Computed values

Within r2SCAN meta-GGA, a neutral Ga vacancy in wurtzite GaN [P63mc] (Ga-rich) is found to have a defect formation enthalpy ΔH_f of 7.45 eV.
Within r2SCAN meta-GGA, a neutral vacant Tl site in HoTl [Pm-3m] (Tl-rich conditions) is found to have a defect formation enthalpy ΔH_f of 1.13 eV.
Within r2SCAN meta-GGA, a neutral vacant O site in Sr2RhHfO6 [C2/m] (O-rich conditions) is found to have a defect formation enthalpy ΔH_f of 3.39 eV.
Within r2SCAN meta-GGA, a neutral vacant Ag site in Sc3AgS [Pnma] (Ag-rich conditions) is found to have a defect formation enthalpy ΔH_f of 1.70 eV.
A neutral vacant C site in rhombohedral aluminum carbide (C-rich conditions) was studied in r2SCAN meta-GGA, where its defect formation enthalpy ΔH_f equals 3.30 eV.
Within r2SCAN meta-GGA, a neutral O vacancy in Na2BeSiO4 [P21/c] (O-rich) is found to have a defect formation enthalpy ΔH_f of 6.18 eV.
Within r2SCAN meta-GGA, a neutral vacant N site in Zr3N4 (zirconium(IV) nitride) [Cmcm] (N-rich conditions) is found to have a defect formation enthalpy ΔH_f of 1.62 eV.
Within DFT (PBEsol), a neutral vacant O site in La2Ir2O7 [Fd-3m] (O-rich conditions) is found to have a defect formation enthalpy ΔH_f of 3.98 eV.
Within r2SCAN meta-GGA, a neutral vacant N site in Sr9Sn3N2 [P-3m1] (N-rich conditions) is found to have a defect formation enthalpy ΔH_f of 1.98 eV.
Within r2SCAN meta-GGA, a neutral O vacancy in Ca2Al2O5 [Ima2] (O-rich) is found to have a defect formation enthalpy ΔH_f of 6.32 eV.
Within r2SCAN+rVV10, a neutral Zn vacancy in Ca2Ag5Zn5 [Cmmm] (Zn-rich) is found to have a defect formation enthalpy ΔH_f of 1.01 eV.
A neutral vacant Zn site in MgZn2As2 [P-3m1] (Zn-rich conditions) was studied in r2SCAN+rVV10, where its defect formation enthalpy ΔH_f equals 0.94 eV.
A neutral vacant Pt site in ScPtSi [Pnma] (Pt-rich conditions) was studied in DFT (PBEsol), where its defect formation enthalpy ΔH_f equals 3.41 eV.
A neutral vacant Cu site in sulvanite Cu3NbTe4 (Cu-rich conditions) was studied in r2SCAN+rVV10, where its defect formation enthalpy ΔH_f equals 1.02 eV.
Within r2SCAN meta-GGA, a neutral vacant O site in Sr2FeCrAsO3 [P4/nmm] (O-rich conditions) is found to have a defect formation enthalpy ΔH_f of 5.12 eV.
Within r2SCAN meta-GGA, a neutral vacant O site in CuMg2IrO6 [P21/c] (O-rich conditions) is found to have a defect formation enthalpy ΔH_f of 2.34 eV.